First-principles data

* one Nb atom filling a monovacancy 2.4 Å beneath the Al(111) surface: rev-vdW-DF2 h_Nb above the clean-surface top atomic plane -2.36 Å, off-site displacement of Nb 0.03 Å, minimum Nb–Al interatomic distance 2.83 Å, net Bader charge of Nb -0.25 e, largest host-lattice atomic displacement u_max 0.12 Å
* Nb replacing one Ni atom at a depth of 0.7 Å in Ni-terminated δ-Ni₂Si(100), c > a > b cell setting: rev-vdW-DF2 (remark: a host atom moved far off its site) h_Nb above the clean-surface top atomic plane -0.67 Å, off-site displacement of Nb 0.57 Å, minimum Nb–Ni interatomic distance 2.40 Å, minimum Nb–Si interatomic distance 2.53 Å, net Bader charge of Nb 1.00 e, largest host-lattice atomic displacement u_max 1.28 Å